First-principles data

When the (110) facet of RhSn4 (space group #68) (11.1-Å-thick slab) is calculated with MS-PBEl, the computed band gap is 0.0 eV. When a film, in (110) orientation, of Sn4Sr3Zn2 (~9 Å thick, indexed on the ordered crystal's axes, outermost Sn replaced by Pb) is calculated with DFT-r2SCAN, the computed band gap is 0.0 eV.